{"formula": "Sc-substituted wurtzite GaN (33.3% cation-site substitution)", "case": "(0001) film at +3% biaxial strain, one quasi-random Ga32Sc16N48 cell, lowest unconstrained path found for polarization reversal in 48 formula units", "xc": "LDA", "remark": "not checked against measurements", "switching barrier [meV per formula unit]": 61.0}
{"formula": "wurtzite-phase Ga0.75Sc0.25N in which 2.08% vacancies on the cation sublattice are compensated by 2.08% vacancies on the nitrogen sublattice", "case": "stress-free, one quasi-random Ga35Sc12N47 cell, lowest unconstrained path found for polarization reversal in 48 formula units", "xc": "r2SCAN", "remark": "not checked against measurements", "switching barrier [meV per formula unit]": 83.6}
{"formula": "cerium-doped HfO2 in the polar Pca2_1 phase, Ce on 6.25% of cation sites", "case": "(001) film at -2% biaxial strain, one quasi-random Hf30Ce2O64 cell, uniform polarization reversal with the polar and spacer layers swapping roles", "xc": "r2SCAN+rVV10", "remark": "not checked against measurements", "switching barrier [meV per formula unit]": 74.3, "energy of the reversed state relative to the start, with the dopants left in place [meV per formula unit]": 0.0, "spontaneous polarization (half the charge switched along c) [μC/cm²]": 57.4}
{"formula": "W-substituted orthorhombic Pca2_1 HfO2 (W on 12.5% of cation sites) compensated by vacancies on 6.25% of cation sites", "case": "stress-free, one quasi-random Hf26W4O64 cell, uniform polarization reversal through the tetragonal structure", "xc": "HSE06 on r2SCAN+rVV10 geometries", "remark": "not checked against measurements; the tetragonal structure is distorted", "switching barrier [meV per formula unit]": 93.9}
{"formula": "titanium-doped Hf0.5Zr0.5O2 in the polar Pca2_1 phase, Ti on 18.8% of cation sites", "case": "stress-free, one quasi-random Hf13Zr13Ti6O64 cell, lowest unconstrained path found for polarization reversal in 32 formula units", "xc": "LDA", "remark": "not checked against measurements", "switching barrier [meV per formula unit]": 32.4}
{"formula": "Hf0.5Zr0.5O2:Mg (Pca2₁, 3.12% cation-site substitution, 1.56% of O sites vacant for charge balance)", "case": "(001) film at -1% biaxial strain, one quasi-random Zr16Hf15MgO63 cell, uniform polarization reversal with oxygen crossing the cation planes, through Pbcm", "xc": "LDA", "remark": "not checked against measurements", "switching barrier [meV per formula unit]": 140.6, "energy of the reversed state relative to the start, with the dopants left in place [meV per formula unit]": 0.4, "spontaneous polarization (half the charge switched along c) [μC/cm²]": 65.9}
{"formula": "wurtzite AlN with B on 4.17% of the cation sites", "case": "stress-free, one quasi-random Al46B2N48 cell, lowest unconstrained path found for polarization reversal in 48 formula units", "xc": "r2SCAN+rVV10", "remark": "not checked against measurements", "switching barrier [meV per formula unit]": 87.0}
{"formula": "wurtzite ZnO with Ca on 8.33% of the cation sites", "case": "stress-free, one quasi-random Zn44Ca4O48 cell, uniform polarization reversal through the layered hexagonal structure", "xc": "HSE06 on r2SCAN+rVV10 geometries", "remark": "not checked against measurements", "switching barrier [meV per formula unit]": 115.6}
{"formula": "polar orthorhombic (Pca21) ZrO2 with Pb on 9.38% of the cation sites and compensating vacancies on 4.69% of the O sites", "case": "stress-free, one quasi-random Zr29Pb3O61 cell, uniform polarization reversal with the polar and spacer layers swapping roles", "xc": "r2SCAN+rVV10", "remark": "not checked against measurements", "switching barrier [meV per formula unit]": 49.5, "energy of the reversed state relative to the start, with the dopants left in place [meV per formula unit]": 49.1, "spontaneous polarization (half the charge switched along c) [μC/cm²]": 39.3}
{"formula": "Gd-substituted wurtzite Ga0.75Sc0.25N (8.33% cation-site substitution)", "case": "stress-free, one quasi-random Ga32Sc12Gd4N48 cell, uniform polarization reversal through the layered hexagonal structure", "xc": "LDA", "remark": "not checked against measurements", "switching barrier [meV per formula unit]": 211.0, "energy of the reversed state relative to the start, with the dopants left in place [meV per formula unit]": 9.1}
{"formula": "Gd-substituted wurtzite GaN (4.17% cation-site substitution)", "case": "stress-free, one quasi-random Ga46Gd2N48 cell, lowest unconstrained path found for polarization reversal in 48 formula units", "xc": "r2SCAN", "remark": "not checked against measurements", "switching barrier [meV per formula unit]": 104.7}
{"formula": "Hf0.5Zr0.5O2:Y (Pca2₁, 6.25% cation-site substitution, 1.56% of O sites vacant for charge balance)", "case": "(001) film at -1% biaxial strain, one quasi-random Hf15Zr15Y2O63 cell, uniform polarization reversal through the tetragonal structure", "xc": "LDA", "remark": "not checked against measurements", "switching barrier [meV per formula unit]": 37.5, "energy of the reversed state relative to the start, with the dopants left in place [meV per formula unit]": 15.7, "spontaneous polarization (half the charge switched along c) [μC/cm²]": 53.2}
{"formula": "Pca21-phase Hf0.5Zr0.5O2 doped with 3.12% La and 3.12% Al (cation-site basis) and containing 1.56% compensating O vacancies (O-site basis)", "case": "stress-free, one quasi-random Hf15Zr15LaAlO63 cell, uniform polarization reversal through the tetragonal structure", "xc": "r2SCAN", "remark": "not checked against measurements; the tetragonal structure is distorted", "switching barrier [meV per formula unit]": 40.9, "energy of the reversed state relative to the start, with the dopants left in place [meV per formula unit]": 21.3, "spontaneous polarization (half the charge switched along c) [μC/cm²]": 45.5}
{"formula": "HfO2:Ca (Pca2₁, 3.12% cation-site substitution, 1.56% of O sites vacant for charge balance)", "case": "(001) film at 0% biaxial strain, one quasi-random Hf31CaO63 cell, uniform polarization reversal through the tetragonal structure", "xc": "LDA", "remark": "not checked against measurements", "switching barrier [meV per formula unit]": 62.8, "energy of the reversed state relative to the start, with the dopants left in place [meV per formula unit]": 16.1, "spontaneous polarization (half the charge switched along c) [μC/cm²]": 52.1}
{"formula": "In-substituted wurtzite Al0.67Sc0.33N (4.17% cation-site substitution)", "case": "stress-free, one quasi-random Al30Sc16In2N48 cell, uniform polarization reversal through the layered hexagonal structure", "xc": "LDA", "remark": "not checked against measurements", "switching barrier [meV per formula unit]": 59.2, "energy of the reversed state relative to the start, with the dopants left in place [meV per formula unit]": 3.4, "spontaneous polarization (half the charge switched along c) [μC/cm²]": 109.3}
{"formula": "tin-doped ZrO2 in the polar Pca2_1 phase, Sn on 12.5% of cation sites", "case": "stress-free, one quasi-random Zr28Sn4O64 cell, lowest unconstrained path found for polarization reversal in 32 formula units", "xc": "r2SCAN", "remark": "not checked against measurements; the saddle is unconfirmed", "switching barrier [meV per formula unit]": 24.9}
{"formula": "polar orthorhombic (Pca21) Hf0.5Zr0.5O2 with Ca on 6.25% of the cation sites and W on 6.25% of the cation sites", "case": "stress-free, one quasi-random Hf14Zr14Ca2W2O64 cell, lowest unconstrained path found for polarization reversal in 32 formula units", "xc": "r2SCAN", "remark": "not checked against measurements", "switching barrier [meV per formula unit]": 18.3}
{"formula": "polar orthorhombic (Pca21) ZrO2 with Gd on 6.25% of the cation sites and compensating vacancies on 1.56% of the O sites", "case": "(001) film at -3% biaxial strain, one quasi-random Zr30Gd2O63 cell, uniform polarization reversal through the tetragonal structure", "xc": "r2SCAN", "remark": "not checked against measurements", "switching barrier [meV per formula unit]": 32.3, "energy of the reversed state relative to the start, with the dopants left in place [meV per formula unit]": 22.1, "spontaneous polarization (half the charge switched along c) [μC/cm²]": 53.8}
{"formula": "polar Pca2₁ HfO2 with cation-site V and anion-site N fractions of 12.5% and 6.25% respectively", "case": "stress-free, one quasi-random Hf28V4O60N4 cell, uniform polarization reversal through the tetragonal structure", "xc": "r2SCAN", "remark": "not checked against measurements; the tetragonal structure is distorted", "switching barrier [meV per formula unit]": 82.5, "energy of the reversed state relative to the start, with the dopants left in place [meV per formula unit]": 39.4, "spontaneous polarization (half the charge switched along c) [μC/cm²]": 35.9}
{"formula": "zirconium-doped HfO2 in the polar Pca2_1 phase, Zr on 50% of cation sites", "case": "stress-free, one quasi-random Hf16Zr16O64 cell, uniform polarization reversal through the tetragonal structure", "xc": "LDA", "remark": "not checked against measurements", "switching barrier [meV per formula unit]": 56.9, "energy of the reversed state relative to the start, with the dopants left in place [meV per formula unit]": -0.1, "spontaneous polarization (half the charge switched along c) [μC/cm²]": 56.7}
{"formula": "polar orthorhombic HfO2 (space group Pca2_1) with 3.12% of the cations replaced by Y and 3.12% by Ta", "case": "stress-free, one quasi-random Hf30YTaO64 cell, uniform polarization reversal through the tetragonal structure", "xc": "r2SCAN", "remark": "not checked against measurements", "switching barrier [meV per formula unit]": 76.4, "energy of the reversed state relative to the start, with the dopants left in place [meV per formula unit]": -1.6, "spontaneous polarization (half the charge switched along c) [μC/cm²]": 51.7}
{"formula": "wurtzite AlN with Ga on 66.7% of the cation sites", "case": "stress-free, one quasi-random Ga32Al16N48 cell, lowest unconstrained path found for polarization reversal in 48 formula units", "xc": "r2SCAN", "remark": "not checked against measurements", "switching barrier [meV per formula unit]": 107.4}
{"formula": "ZrO2:Y (Pca2₁, 6.25% cation-site substitution, 1.56% of O sites vacant for charge balance)", "case": "(111) film at 0% biaxial strain, one quasi-random Zr30Y2O63 cell, uniform polarization reversal through the tetragonal structure", "xc": "LDA", "remark": "not checked against measurements", "switching barrier [meV per formula unit]": 28.1, "energy of the reversed state relative to the start, with the dopants left in place [meV per formula unit]": 12.9, "spontaneous polarization (half the charge switched along c) [μC/cm²]": 50.3}
{"formula": "Hf0.5Zr0.5O2:B (Pca2₁, 12.5% cation-site substitution, 3.12% of O sites vacant for charge balance)", "case": "stress-free, one quasi-random Hf14Zr14B4O62 cell, lowest unconstrained path found for polarization reversal in 32 formula units", "xc": "LDA", "remark": "not checked against measurements", "switching barrier [meV per formula unit]": 62.5}